At the r2SCAN level, a perfect crystal of CsCl-type RhAl (pulled normal to (111) at 0 K with the lateral lattice held and no shear, in its smallest cell, which allows no slip) shows a ½(σ_xx + σ_yy) at peak σ_zz, z along the loading normal, tension positive of 20.5 GPa.